Computed values

Formula, Symmetry, Case, lab value, Theory, Remark, Result
C, "R-3m, No. 166", "ultrathin sheet, 1 layer", -, r2SCAN+rVV10, -, energy of cleavage 0.32 J/m²
Pt2SnS6, -, "As-on-S substitution (AsS) (next to 1 Pt and 2 Sn) in a sheet, 1 in 18", -, DFT-PBEsol, doubtful, total magnetization of the cell 0.333 μB; largest local spin magnetic moment μ_spin 0.070 μB
Li3SrGaTe4, P-43m, -, -, DFT-PBEsol, -, calculated max. energy gap near EF 0.649 eV; calculated energy separation between the highest filled and lowest empty states 0.649 eV
CuTi(11-20) surface, "P-6m2, No. 187", 5.3 Å film, -, DFT-PBEsol, -, average nearest-neighbor distance 2.463 Å; slab thickness d between the centres of the outermost atoms 4.121 Å; min. internuclear distance 2.385 Å
BiSeCl(001) surface, "Pnma, No. 62", 11.2 Å film, -, AM05, doubtful: it includes the strain energy of another functional's geometry, γ_surf 0.09 J/m²
CdSb(010) surface, "Pbca, No. 61", 12.4 Å film, -, LAK, -, ionization energy 4.58 eV
C40 TaSi2, P6422, "(0001) surface, 6.6 Å film", -, DFT-PBE, -, γ_surf 2.33 J/m²
ordered In0.5Ga0.5S, -, ultrathin sheet, -, DFT-HSE06, -, calculated max. energy gap near EF 2.809 eV; calculated energy separation between the highest filled and lowest empty states 2.809 eV
KAgTe, P4/nmm, -, -, PET-OMAD-S (machine-learned potential), -, cell volume per atom 29.2 Å^3/atom
SiC, "P3m1, No. 156", "N-on-C substitution (NC) (site 3 of 5), 1 in 20", "undoped SiC (α (mainly 6H), P63mc): band gap = 2.86 eV (298 K)", HSEsol, -, calculated max. energy gap near EF 1.943 eV; calculated energy separation between the highest filled and lowest empty states 0.000 eV
AlInMgO4, "Imma, No. 74", "Hg-on-In substitution (HgIn), 1 in 4", -, DFT-r2SCAN, -, a 5.934 Å; lattice parameter b 6.133 Å; lattice parameter c 8.666 Å; mean dopant–neighbour distance over the 6 closest atoms 2.250 Å; relative change in volume per atom 1.193 %
HfGeO4, "Cmmm, No. 65", under -0.8% of biaxial strain in the (010) plane (on the ordered crystal's own axes), -, HSEsol, -, calculated max. energy gap near EF 3.356 eV; calculated energy separation between the highest filled and lowest empty states 3.356 eV
rhombohedral CrBr3, -, "neutral interstitial Br (Br_i), 32-atom cell", -, DFT-r2SCAN, -, total magnetization of the cell 23 μB; largest local spin magnetic moment μ_spin 3.048 μB
Sb2SeTe2, "R3m, No. 160", "ultrathin sheet, 1 layer", -, HSEsol, doubtful, ionization energy 5.74 eV
Bi4SeTe5, -, "neutral Bi vacancy (next to 2 Se and 4 Te) in a sheet, 20-atom cell", -, DFT-PBEsol, "doubtful: the moment doesn't fit the electron count, so bands are partly filled on this k-mesh", total magnetization of the cell 0.863 μB; largest local spin magnetic moment μ_spin 0.112 μB
D019 SnNi3(0001) surface, -, 8.4 Å film, -, DFT-PBEsol, -, average nearest-neighbor distance 2.511 Å; slab thickness d between the centres of the outermost atoms 6.623 Å; min. internuclear distance 2.480 Å